First-principles data

Task: estimate the DFT (PBE) result for Bi1 Li1 O6 Zr2 (P4/mmm).
Answer: mean atomic volume 14 Å^3/atom

Q: What does MACE-MPA-0 (machine-learned potential) give for O6 Pb1 Sn2 Sr1 (P4/mmm)?
A: The mean atomic volume is 14 Å^3/atom.

Q: What does DFT (PBEsol) give for Al2 O6 Pb1 Sn1 (P4/mmm)?
A: The mean atomic volume is 14 Å^3/atom.

Q: What does DFT (PBEsol) give for rock salt InSe?
A: The mean atomic volume is 24 Å^3/atom.